Calculated properties

Task: estimate the r2SCAN molecular dynamics result for one impact of a neutral 25 eV Xe atom on Cl-passivated 2×1 Si(100) surface with each dimer atom capped by a single Cl (perpendicular incidence, target point 0.1 Å from the highest Si, line 0.75 Å from Cl lying 1.9 Å above the top and 0.10 Å from Si lying at the top, substrate at 0 K, depth zero at the host's highest atom and negative above it) (remark: one trajectory, not a mean).
Answer: kinetic energy of the target slab 621.2 fs into the simulation 5.31 eV